Calculated properties

According to DFT-r2SCAN, Cu2LaO4 (I4_1/a, no. 88) (remark: doubtful: the cell's symmetry or starting geometry may have kept it from a lower structure) has an enthalpy of formation of -1.85 eV per atom. According to DFT-PBEsol, Ga2Mn3Ni3 (Pmmm, no. 47) (remark: not the ground state) has a bulk modulus B_0 of 158 GPa. According to vdW-DF-cx, NiSr3N2O (P4/mmm, no. 123) has a theoretical E_gap of 0.25 eV. At the MS1 level, Cu2SiSe3 (Cc) (+4.5% biaxial strain in the (100) plane) shows a threshold energy for strong absorption (10 per micrometer) of 1.190 eV, a R(589 nm) of 31.15 %, a refractive index at 589 nm of 3.123, an Im(ñ) at 589 nm of 1.069, a refractive index at 193 nm of 2.243 and an Im(ñ) at 193 nm of 1.881. According to MS2, Al2CS (I-42d, no. 122) has a theoretical E_g^dir of 1.992 eV. At the mBEEF level, SnCd4S3Te2 (R3m, no. 160) (remark: doubtful: it includes the strain energy of another functional's geometry) shows an enthalpy of formation of -0.39 eV per atom. At the DFT (LDA) level, AuZn2Sn (P4/mmm) shows a theoretical E_gap of 0.00 eV. At the DFT-r2SCAN level, Al3VTi4 (I4/mmm, no. 139) (in the Ti4VGa3 lattice) shows a ⟨d_NN⟩ of 2.686 Å and an Al-site bond distance averaged over the first neighbor shell of 2.859 Å.